Calculated properties

N substituting for O near the a-Al2O3/a-In3GaZn2O8 interface (distance to interface 1 = 6.9 Å, in a-In3GaZn2O8, nearest neighbors 1 × Ga, 1 × In, 2 × Zn) was studied in HISS (remark: one site in one model; includes a wider rearrangement of the stack; not converged with the cell's size; the same calculation in HSE06 missed its lab check), where its disproportionation energy U_eff for 2 D^q → D^(q+1) + D^(q−1), q = +2 equals 0.33 eV, its disproportionation energy U_eff for 2 D^q → D^(q+1) + D^(q−1), q = +1 equals -0.04 eV and its disproportionation energy U_eff for 2 D^q → D^(q+1) + D^(q−1), q = 0 equals -0.98 eV.
Within TASK, a near-interface V_Si at SiO2/4H-SiC(11-20) (in 4H-SiC, 6.8 Å from interface 1, site coordinated by 4 C) (remark: one site in one model; the defect moves or rebonds away from this site; the same calculation in HSE06 missed its lab check) is found to have a disproportionation energy U_eff for 2 D^q → D^(q+1) + D^(q−1), q = +1 of 1.01 eV, a disproportionation energy U_eff for 2 D^q → D^(q+1) + D^(q−1), q = 0 of -1.13 eV and a disproportionation energy U_eff for 2 D^q → D^(q+1) + D^(q−1), q = -1 of 1.21 eV.